Compound & Space group & System & Theory & Remark & Result \\
\hline
wurtzite AlN & P6₃mc & Hf–Ge defect pair (Hf_Al–Ge_Al), charge +1, spin 1/2, about C1 symmetry, nucleus: N with 2 Al at 1.87 to 1.88 Å, 1 Ge at 1.94 Å and 1 Hf at 2.05 Å, 1.94 Å from the atom with the most spin & r²SCAN on HSE06 geometries & this charge is never the stable one; the sign means little, as η is near 1 & e²Qq/h (¹⁴N) 1.71 MHz \\
cubic B1 N1 & F4̄3m & Zn incorporated on the B sublattice, charge +1, spin 1, about C3v symmetry, nucleus: N with 4 B at 1.55 to 1.57 Å, 2.38 Å from the atom with the most spin, mean of 3 alike & r²SCAN on HSE06 geometries & - & e²Qq/h (¹⁴N) 0.29 MHz; Voronoi spin population of the atom 0.036 electrons \\